DFT results

Within r2SCAN meta-GGA, YAu5Al2 (Immm) is found to have an absorption of a small sphere in water (400 to 700 nm) of 23 μm²/μm³ and an absorption of a small sphere in water (700 to 1350 nm) of 3.5 μm²/μm³.
Mn5V(PO4)6 (P1) was studied in r2SCAN+U, where its mean Bader basin volume (Mn) equals 9.1 Å³, its mean Bader basin volume (V) equals 6.7 Å³, its mean Bader basin volume (P) equals 2.8 Å³ and its mean Bader basin volume (O) equals 15.1 Å³.
Within r2SCAN meta-GGA, Mn2TaGe (I4/mmm) is found to have a quadrupole coupling size (Ta) of 1234 MHz, a highest NQR line (Ta) of 264 MHz, a field gradient Vzz (Ge) of 12.0 ×10²¹ V/m², a field gradient's asymmetry (Ge) of 0.00, a quadrupole coupling size (Ge) of 57.0 MHz and a highest NQR line (Ge) of 9.50 MHz.
Within r2SCAN+U, BiNiPaO6 (P312) is found to have an electrons per atom (filled shells, Pa 6d) of 1.5, a band centre from the valence band top (filled shells, Pa 6d) of -3.29 eV, an electrons per atom (filled shells, Pa 5f) of 1.4, a band centre from the valence band top (filled shells, Pa 5f) of -1.96 eV, an electrons per atom (filled shells, O 2p) of 4.8 and a band centre from the valence band top (filled shells, O 2p) of -2.34 eV.
Within r2SCAN meta-GGA, Fe6NiRh (Cmmm) is found to have a states at the Fermi level per eV per atom of its element (Fe 3d) of 0.35, a states at the Fermi level per eV per atom of its element (Ni 3d) of 0.56 and a states at the Fermi level per eV per atom of its element (Rh 4d) of 0.19.
Within r2SCAN meta-GGA, SrLuCuSe2S (Cmcm) is found to have a field gradient Vzz (Se) of 7.80 ×10²¹ V/m², a field gradient's asymmetry (Se) of 0.07, a field gradient Vzz (S) of 4.05 ×10²¹ V/m², a field gradient's asymmetry (S) of 0.66, a quadrupole coupling size (S) of 6.80 MHz and a highest NQR line (S) of 3.64 MHz.
Within r2SCAN+rVV10, Hg6As2BrCl2 (P-1) is found to have a formation energy of -0.28 eV/atom.
NiRhPd4 (C2/m) was studied in r2SCAN meta-GGA, where its magnetisation equals 0.48 T and its spin polarisation at Fermi level equals -49 %.
Within r2SCAN meta-GGA, Sc8PdIn3 (P6_3mc) is found to have an electrons per atom (filled shells, Sc 3d) of 1.8, a band centre from the Fermi level (filled shells, Sc 3d) of -1.48 eV, an electrons per atom (filled shells, Pd 4d) of 9.2, a band centre from the Fermi level (filled shells, Pd 4d) of -3.87 eV, an electrons per atom (filled shells, In 5s) of 1.3 and a band centre from the Fermi level (filled shells, In 5s) of -6.05 eV.
InV2Cl6 (P-31m) was studied in r2SCAN+U+rVV10, where its volume equals 23.4 Å³/atom.
Within r2SCAN meta-GGA, AgTi4S8 (C2/m) is found to have a volume of 20.0 Å³/atom.
Within r2SCAN meta-GGA, Ti3MnAl2 (Cmmm) is found to have a magnetisation of 0.13 T and a spin polarisation at Fermi level of 47 %.
Within r2SCAN meta-GGA, CeNi9Si4 (I4/mcm) is found to have a plasma frequency of 2.19 eV, a rms Fermi velocity of 1.68 ×10⁵ m/s, a resistivity times mean free path of 19.1 ×10⁻¹⁶ Ω m², a lowest plasma frequency of 1.94 eV, a highest plasma frequency of 2.60 eV and a resistivity times mean free path along best axis of 13.9 ×10⁻¹⁶ Ω m².
CsCr(CO3)2 (R-3) was studied in r2SCAN+U shifted to the HSE06 gap, where its onset of direct absorption at 1 per μm equals 4.76 eV, its theoretical onset above band gap equals 0.09 eV, its onset of direct absorption at 10 per μm equals 4.82 eV, its direct absorption at 589 nm equals 0.00 per μm and its efficiency of an ideal solar cell 0.5 μm thick by direct absorption equals 0.0 %.
filled skutterudite NpFe4P12 was studied in r2SCAN meta-GGA, where its nearest neighbours (Fe–P) equals 2.22 Å and its nearest neighbours (Np–P) equals 2.95 Å.
Sm(SO4)(OH) (P2_1/c) was studied in r2SCAN meta-GGA, where its field gradient Vzz (H) equals 4.06 ×10²¹ V/m², its field gradient's asymmetry (H) equals 0.02, its quadrupole coupling size (H) equals 0.281 MHz, its highest NQR line (H) equals 0.212 MHz, its field gradient Vzz (S) equals 1.67 ×10²¹ V/m² and its field gradient's asymmetry (S) equals 0.50.